DFT results

We ran rev-vdW-DF2 on the reaction [Al(N(CH3)2)3]2(g) + 1/2 [RhCl(CO)2]2(g) → RhAl(s) + Al(N(CH3)2)2Cl(g) + 4 CH3NCH2(g) + 2 CO(g) + 2 H2(g) (remark: this method missed its lab check, putting depositions too far uphill) and found that its reaction energy from total electronic energies is 6.08 eV, its reaction free energy at 200 °C with each gas at 1 bar is -0.38 eV, its reaction free energy at 300 °C with each gas at 1 bar is -1.55 eV and its reaction free energy at 400 °C with each gas at 1 bar is -2.70 eV.